With r2SCAN+rVV10, we obtain for polar Pca2₁ HfO<sub>2</sub> with cation-site fractions of 6.25% Si and 6.25% Sn (relaxed lattice parameters and positions (zero stress), one Hf<sub>28</sub>Si<sub>2</sub>Sn<sub>2</sub>O<sub>64</sub> SQS, no configurational averaging) (remark: the polar phase is strongly distorted) an effective coordination number of Si of 4.9, a mean bond length of Si of 1.764 Å, an effective coordination number of Hf of 6.2, a mean bond length of Hf of 2.109 Å, an effective coordination number of Sn of 5.9 and a mean bond length of Sn of 2.057 Å.